BeH2 (P4_2/mnm, no. 136) was studied in DFT-LDA, where its calculated smallest direct gap equals 4.272 eV.
Within PBE0@PBE, cubic BAs (F-43m) (+3% biaxial strain in the (001) plane) is found to have a calculated smallest direct gap of 4.217 eV. When unstrained BAs (F-43m) is measured, the smallest direct gap is 4.12 eV (298 K, ellipsometry).